DFT results

compound, symmetry, case, functional, remark, result
Zr4Cr3N7, C2/m, -, GGA-PBEsol, -, min. Zr–1NN distance 2.158 Å; largest Zr–ligand distance in the first coordination shell 2.303 Å
MnFe4B2Si, I4/mcm, -, GGA-PBE, -, lattice constant a 5.524 Å; cell parameter along the c axis 10.27 Å
SnSi2Ge3, I-4m2, +3% biaxial strain in the (001) plane, PET-OMat-S (machine-learned potential), -, cell volume per atom 25 Å^3/atom
B3PAs2, Imm2, -, GFN1-xTB (tight binding), without LO-TO splitting, ω_max(Γ) 737 1/cm
tripotassium bismuthide (K3Bi), Fm-3m, at 2 GPa, WC, -, CBM effective mass 0.09 m0
w-boron nitride, P63mc, "+1.5% biaxial strain in the (0001) plane, other dimensions held", PET-OMAD-S (machine-learned potential), -, lowest q = 0 optical phonon frequency ν_opt (minus sign if imaginary) 435.6 1/cm
ordered Ba0.5Sr0.5ZrO3, Amm2, +0.75% uniaxial strain along [010], PBE0@PBE, -, calculated band gap Eg 5.8 eV
Na2SrPbS4, I-42m, -, PET-MAD-S 1.6 (machine-learned potential), -, compression modulus 30 GPa